DFT results

TiCo2Bi (Fm-3m), on the lattice of TiCo2Sn by LDA (remark: without LO-TO splitting) -> highest optical phonon frequency at Γ 213 cm^-1
Nb2WHfO8 (C2/m) by PBE -> density 7.746 g/cm³, average distance from each atom to its closest neighbor 2.027 Å, unit-cell edge length a 9.881 Å, unit cell dimension b 5.960 Å, c-axis lattice parameter 4.922 Å, angle between the a and c axes of the conventional cell 90.39 deg
Fe3Ir6GeSi2 (P-3m1) by PBEsol -> E_form -0.18 eV atom⁻¹
Al4TeSeS2 (P3m1) by GW (G0W0@PBE) -> computed minimum direct band gap 2.208 eV